First-principles data

[ωB97M(2) with measured sublimation enthalpies and rev-vdW-DF2's formation energy of the solid] the reaction MoO2Br2(g) + 5 SiH2I2(g) → MoSi2(s) + SiBr2(g) + 2 SiO(g) + 5/2 H2(g) + 5 HI(g) + 5 I(g) (remark: the same calculation in ωB97M-V missed its lab check): reaction enthalpy at 298 K = 12.74 eV
[ωB97M(2) with measured sublimation enthalpies] reaction Ru(PhEt)(chd)(g) + 7 N2H4(g) → Ru(s) + 14 HCN(g) + 16 H2(g), PhEt: ethylbenzene, chd: 1,3-cyclohexadiene (remark: the same calculation in ωB97M-V missed its lab check): reaction enthalpy at 298 K = 11.21 eV
[ωB97M-V with measured sublimation enthalpies and rev-vdW-DF2's formation energy of the solid] overall reaction TiI₄(g) + 6 SiH₂Cl₂(g) = TiSi₂(s) + 4 SiHCl₃(g) + 2 H₂(g) + 4 HI(g) (remark: this method missed its lab check): reaction enthalpy at 298 K = 0.88 eV